Computed values

formula; system; theory; height of the hydrogen atom over the uppermost atoms of the pristine surface [angstrom]; minimum H–Co interatomic distance [angstrom]; distance from H to its nearest H neighbor in the adlayer [angstrom]; partial charge on H from Bader analysis [e]; shift in the total slab moment [μ_B]
atomic H adsorbed on ferromagnetic Co(0001); 10.5 H/nm² adlayer (5 per cell), weakest-bound atom in its most stable position, in the presence of the other adatoms; rev-vdW-DF2; 0.97; 1.70; 2.54; -0.25; -1.4